Sc3SnB (Pm-3m) by PBEsol → minimum eigenvalue of the electron-phonon resistivity tensor ρ_e-ph at room temperature 53.67 micro-ohm cm, ratio of the largest to the smallest principal resistivity 1.00, ρ_ph(77 K) from Ziman's resistivity formula 6.16 micro-ohm cm, temperature coefficient of the phonon-limited resistivity at room temperature 0.41 % per K, Drude relaxation time at room temperature 33.9 fs, DFT-PBEsol intraband plasma frequency 1.64 eV
NbW (#74) by r2SCAN → minimum eigenvalue of the electron-phonon resistivity tensor ρ_e-ph at room temperature 5.33 micro-ohm cm, ratio of the largest to the smallest principal resistivity 1.39, phonon-limited resistivity at 77 K from the Ziman formula (r2SCAN) 0.78 micro-ohm cm, temperature coefficient of the phonon-limited resistivity at room temperature in r2SCAN 0.373 % per K, Drude relaxation time at room temperature (r2SCAN) 15.5 fs, intraband plasma energy at the r2SCAN level 7.22 eV
Ba2Bi3 (#71) by PBEsol → minimum eigenvalue of the electron-phonon resistivity tensor ρ_e-ph at room temperature 40.75 micro-ohm cm, ratio of the largest to the smallest principal resistivity 11.69, ρ_ph(77 K) from Ziman's resistivity formula 19.90 micro-ohm cm, temperature coefficient of the phonon-limited resistivity at room temperature 0.337 % per K, Drude relaxation time at room temperature 4.4 fs, DFT-PBEsol intraband plasma frequency 3.65 eV
CaMgPd2 (#123) by PBEsol → minimum eigenvalue of the electron-phonon resistivity tensor ρ_e-ph at room temperature 6.06 micro-ohm cm, ratio of the largest to the smallest principal resistivity 1.16, ρ_ph(77 K) from Ziman's resistivity formula 1.29 micro-ohm cm, temperature coefficient of the phonon-limited resistivity at room temperature 0.35 % per K, Drude relaxation time at room temperature 23.0 fs, DFT-PBEsol intraband plasma frequency 5.79 eV
YCo2B2 (I4/mmm) by PBEsol → minimum eigenvalue of the electron-phonon resistivity tensor ρ_e-ph at room temperature 8.10 micro-ohm cm, ratio of the largest to the smallest principal resistivity 1.76, ρ_ph(77 K) from Ziman's resistivity formula 1.02 micro-ohm cm, temperature coefficient of the phonon-limited resistivity at room temperature 0.435 % per K, Drude relaxation time at room temperature 21.9 fs, DFT-PBEsol intraband plasma frequency 4.43 eV
ThZnSi (#194) by PBEsol → minimum eigenvalue of the electron-phonon resistivity tensor ρ_e-ph at room temperature 14.98 micro-ohm cm, ratio of the largest to the smallest principal resistivity 1.41, ρ_ph(77 K) from Ziman's resistivity formula 2.68 micro-ohm cm, temperature coefficient of the phonon-limited resistivity at room temperature 0.37 % per K, Drude relaxation time at room temperature 37.3 fs, DFT-PBEsol intraband plasma frequency 2.81 eV
Li6TlPo (R-3m) by PBEsol → minimum eigenvalue of the electron-phonon resistivity tensor ρ_e-ph at room temperature 41.94 micro-ohm cm, ratio of the largest to the smallest principal resistivity 2.45, ρ_ph(77 K) from Ziman's resistivity formula 9.60 micro-ohm cm, temperature coefficient of the phonon-limited resistivity at room temperature 0.36 % per K, Drude relaxation time at room temperature 8.9 fs, DFT-PBEsol intraband plasma frequency 3.25 eV
BaRu2P2 (#139) by r2SCAN → minimum eigenvalue of the electron-phonon resistivity tensor ρ_e-ph at room temperature 18.32 micro-ohm cm, ratio of the largest to the smallest principal resistivity 1.65, phonon-limited resistivity at 77 K from the Ziman formula (r2SCAN) 2.85 micro-ohm cm, temperature coefficient of the phonon-limited resistivity at room temperature in r2SCAN 0.386 % per K, Drude relaxation time at room temperature (r2SCAN) 20.7 fs, intraband plasma energy at the r2SCAN level 3.35 eV